the reaction Ti(C6H6)2(g) + 3/2 [AlI3]2(g) + 9/2 H2(g) → Al3Ti(s) + 2 C6H6(g) + 9 HI(g) | rev-vdW-DF2 (remark: this method missed its lab check, putting depositions too far uphill) | electronic energy of reaction: 8.16 eV | Gibbs reaction energy at 200 °C, all gases at 1 bar each: 5.11 eV | Gibbs reaction energy at 300 °C, all gases at 1 bar each: 4.53 eV | Gibbs reaction energy at 400 °C, all gases at 1 bar each: 3.97 eV
Cu2O(100) with 5.6 bridging OH per nm² (a model of copper's native oxide), carrying the product of O-H* + RuO4 → O-RuO3(OH)*, H2 adsorbed, 1.43 nm² cell | HSE06-D3(BJ)//r²SCAN+rVV10 (remark: not checked against measurements; the precursor's own reaction is doubtful) | molecular adsorption energy, E(surface + molecule) − E(surface) − E(molecule): -0.11 eV
3-atom Rh cluster on bare C54-TiSi2(001), lowest-energy motif found, surface reactions not excluded | DFT-PBEsol (remark: the same calculation in r2SCAN+rVV10 missed its lab check; it reacts with the surface, and a lower structure may well be missing; the thin slab distorts; the surface is metastable, as it has a lower form) | energy per metal atom referenced to the bulk phase of the metal: -0.67 eV | E$_b$/n relative to isolated gas-phase atoms (positive = bound): 7.34 eV
Mo(C$_2$H$_4$)Br$_3$ on the (110) surface of molybdenum | r²SCAN+rVV10//rev-vdW-DF2 (remark: the same calculation in rev-vdW-DF2 missed its lab check; some starts fell apart, so it may be short-lived) | E$_{form}$ using solid Mo and HBr, CH$_4$ and H$_2$ gases as references: -4.96 eV
Sn:ZrO$_2$ in the non-polar Pbcn phase, 25% Sn on cation sites, unstressed, disorder represented by a single Zr$_{24}$Sn$_8$O$_{64}$ quasirandom cell | HSE06 on r²SCAN+rVV10 geometries (remark: not checked against measurements) | ΔE$_{HOMO}$ relative to the polar Pca2_1 phase, aligned at the anions: -0.27 eV | conduction-band offset relative to the polar Pca21 phase (anion-aligned): 0.22 eV
amorphous In-Ga-Zn oxide (In:Ga:Zn = 1:1:2), O atom (bonded to 1 In, 1 Ga and 2 Zn; to 1 In, 1 Ga and 1 Zn without the defect; 3.96 Å from the defect) at an O vacancy holding two H (charge +2; as one H on metal and a hydroxyl; the missing O was bonded to 2 In and 2 Zn; nearest metals In at 2.0 Å, Zn at 2.5 Å, In at 2.8 Å, Zn at 3.1 Å and Zn at 3.5 Å) | DFT (r2SCAN) (remark: not checked against measurements; a learned potential made the glass; without the cell's charged background, about 0.2 eV higher per unit of positive charge; with the core hole its sign may differ) | initial-state contribution to the O 1s binding energy shift from the average over O atoms in the defect-free film: 0.44 eV | ΔE$_B$(O 1s, initial state) with respect to the same site in the defect-free cell: 0.63 eV
amorphous In-Ga-Zn oxide (In:Ga:Zn = 2:1:1), In atom (bonded to 6 O at 2.14 to 2.28 Å), defect-free, quenched sample 2 | DFT (r2SCAN) (remark: such values missed their lab check, which had only other elements; a learned potential made the glass) | C_Q(¹¹⁵In): 125 MHz | asymmetry parameter η of the electric field gradient tensor: 0.88
neutral Zr atom interacting with a neutral Pb atom in vacuum, for the lowest-energy unrestricted determinant found | scalar-relativistic MP2 (remark: unlike r2SCAN's) | net number of unpaired spins at a separation of 2.2 Å: 2 | net number of unpaired spins at a separation of 2.4 Å: 2
4H-SiC (P63mc), F on C's site, 4H polytype, hexagonal (h) C site, neutral, 1 unpaired electron, F relaxed off the site, 1e20 defects/cm³ | r²SCAN + T-matrix and Boltzmann transport (remark: this method missed its lab check; leaves out scattering by the defect's spin or reorientation; may not be converged in the phonon mesh; rough, as a distortion around the defect is nearly unstable) | κ$_{lat}$ perpendicular to c at room temperature: 157 W/(m·K) | lattice thermal conductivity along the c axis at room temperature: 142 W/(m·K)
gas-phase reaction Mo3F15 → 3 MoF5 | PBE0-D3(BJ) (remark: not checked against measurements; a ground state's spin is unsure) | ΔH$_{diss}$ at 298 K: 219.9 kJ/mol | ΔrS at 298 K, 1 bar: 392 J/(mol K)
Ge-I, point defect Rh$_\text{Ge}$, [defect] = 1×10²⁰ cm⁻³, q = -1, ignoring scattering from mobile carriers | PBEsol (partly with r²SCAN force constants) + T-matrix and Boltzmann transport (remark: the same calculation in r2SCAN missed its lab check on dopants that give free carriers; rough, as its electronic state depends on the k-points; the host's gap nearly or wholly closes in this functional; the force constants are rough; sensitive to a small gap between the defect's levels) | mean phonon relaxation rate due to defect scattering at 0.5 THz: 6.0 ns⁻¹ | mean phonon relaxation rate due to defect scattering at 1 THz: 120 ns⁻¹ | mean phonon relaxation rate due to defect scattering at 1.5 THz: 31 ns⁻¹ | mean phonon relaxation rate due to defect scattering at 2 THz: 66 ns⁻¹ | mean phonon relaxation rate due to defect scattering at 3 THz: 66 ns⁻¹ | mean phonon relaxation rate due to defect scattering at 4 THz: 14 ns⁻¹
hydroxylated ZrO$_2$($\bar{1}$11) in the monoclinic phase, with 4.5 bridging OH/nm², reaction Hf(MeCp)2Me(OMe) → Hf(MeCp)2(OMe)* + Me* (Hf(MeCp)2Me(OMe) = methoxo(methyl)bis(methylcyclopentadienyl)hafnium), 1.33 nm² periodic slab, gas held at 10 Pa | transition-state theory on r²SCAN+rVV10 (remark: this method missed its lab check on sticking probabilities; includes a rearrangement of the surface; the product can fall back, so it assumes a further step that takes 1 s; with estimated vibrations) | log10(net TOF / s⁻¹) at 150 °C, without competing reactions: -0.5 | log10(net TOF / s⁻¹) at 250 °C, without competing reactions: -3.3 | log10(net TOF / s⁻¹) at 350 °C, without competing reactions: -5.5 | log10(net TOF / s⁻¹) at 450 °C, without competing reactions: -7.2
cubic Y2O3 (Ia-3), Ge on Y's site, charge +1, on the Y site with 6 O at 2.25 to 2.33 Å, atom: O with 3 Y at 2.16 to 2.18 Å and 1 Ge at 2.79 Å, 2.8 Å from the defect | HSE06 ΔSCF on r²SCAN geometries (remark: such values missed their lab check) | O 1s binding energy shift with respect to the pristine bulk: -0.26 eV
AlMe2Cl adsorbed on Co(0001), with a full layer of H in fcc hollows, non-dissociative adsorption, θ = 1.19 nm⁻² | rev-vdW-DF2 (remark: not checked against measurements; counts from the monomer, though the vapour can be largely dimers) | electronic adsorption energy ΔE$_{ads}$, exothermic negative: -0.49 eV
InP(110) (clean surface), Cl atom (in Cl3Hf; bonded to Hf; Cl-Hf 2.34 Å; one of 2 alike) of the adsorbed product of the step HfCl4 → HfCl3* + Cl*, 0.68 nm⁻² coverage | HSE06 ΔSCF on r²SCAN+rVV10 geometries (remark: not checked against measurements; the product may have lower forms) | Cl 2p3/2 core-level shift with respect to Hf-bound Cl in gaseous HfCl$_4$: -1.30 eV
β-YAl$_3$ (R$\bar{3}$m), crystal structure from r2SCAN | DFT (r2SCAN) | G/A (ballistic) across (0001): 0.404 ×10¹⁵ S/m² | G/A (ballistic) across (10$\bar{1}$0): 0.377 ×10¹⁵ S/m² | G/A (ballistic) across (11$\bar{2}$0): 0.383 ×10¹⁵ S/m² | G/A (ballistic) across (10$\bar{1}$1): 0.385 ×10¹⁵ S/m²
In-Ga-O in the amorphous phase (In:Ga at. ratio 1:5), O vacancy holding two H (charge +1; as H2; the missing O was bonded to 3 Ga; nearest metals Ga at 2.2 Å, Ga at 2.2 Å, Ga at 2.5 Å, In at 3.5 Å and Ga at 3.7 Å) | hybrid DFT (HSE06) (remark: not checked against measurements; a learned potential made the glass; it may ionize in a larger cell) | energy with respect to the mean of the two adjacent charge states (positive means this state is never stable): 1.26 eV
gaseous tetramethoxotin (Sn(OMe)4), Sn atom (bonded to 4 O), in the isolated-molecule limit | PBEsol ΔSCF on r²SCAN+rVV10 geometries (remark: its calibration, in a metal, may not carry over) | Sn 3d5/2 photoelectron peak position on a vacuum-referenced binding-energy scale calibrated with one experimental line: 492.65 eV
sinoite (Si$_2$N$_2$O), point defect B$_\text{Si}$, charge state 0, total spin 1/2, approximate point group C1 | hybrid DFT (HSE06) | summed spin population Σρ(B): -0.01 electrons | summed spin population Σρ(N): 0.93 electrons | summed spin population Σρ(O): 0.09 electrons | summed spin population Σρ(Si): 0.00 electrons
the first intermediate in the aqueous cleavage of the Ge-O bond of GeF3-OSiH3 (a cluster model of SiGe's oxide) by HF, 3 further explicit waters, etchant at 1 mol/L, associative path; at this point: adduct | ωB97M-V/SMD//B3LYP-D4 | Ge-O WBO (bond to leaving group): 0.71 | partial charge on the central Ge from IAO population analysis: 1.91 e | intrinsic atomic orbital (IAO) charge of the departing oxygen: -0.96 e
B-substituted wurtzite AlN (4.17% cation-site substitution), (0001)-oriented film at -1% biaxial strain, single Al$_{46}$B$_2$N$_{48}$ special quasirandom structure | r²SCAN+rVV10 | calculated density: 3.343 g/cm3 | effective polar phonon frequency for E ⊥ c: 693 1/cm | effective polar phonon frequency along the c axis: 637 1/cm
BN (F-43m), interstitial C | DD-RSH-CAM | shortest C–N bond length, q = +2: 1.34 angstrom | shortest C–N bond length, q = +1: 1.22 angstrom | shortest C–N bond length, q = 0: 1.25 angstrom | shortest C–N bond length, q = -1: 1.30 angstrom | shortest C–N bond length, q = -2: 1.32 angstrom
an isolated pair of neutral K and As atoms, lowest electronic state found, relative to the separate atoms | scalar-relativistic PBE0 (remark: not checked against measurements) | interaction energy at a separation of 0.5 Å: 1185.5 eV | interaction energy at a separation of 0.6 Å: 650.8 eV | interaction energy at a separation of 0.7 Å: 392.3 eV | interaction energy at a separation of 0.8 Å: 253.9 eV | interaction energy at a separation of 0.9 Å: 168.7 eV | interaction energy at a separation of 1 Å: 112.4 eV
amorphous In-Ga-Zn oxide (In:Ga:Zn = 2:1:2), O atom (of a hydroxyl; neighbours In at 2.10 Å (which has 6 O), Zn at 2.15 Å (5 O), In at 2.38 Å (5 O); H at 1.003 Å; 1.0 Å from the defect) at an O vacancy holding two H (charge +2; as one H on metal and a hydroxyl; the missing O was bonded to 2 In and 2 Zn; nearest metals In at 2.2 Å, In at 2.6 Å, Zn at 2.7 Å, Zn at 3.0 Å and In at 3.8 Å) | DFT (r2SCAN) (remark: such values missed their lab check; a learned potential made the glass; the structure isn't a minimum in HSE06; the sign means little, as η is near 1) | ¹⁷O NMR quadrupolar coupling parameter C_Q: 4.30 MHz | asymmetry parameter η of the electric field gradient tensor: 0.95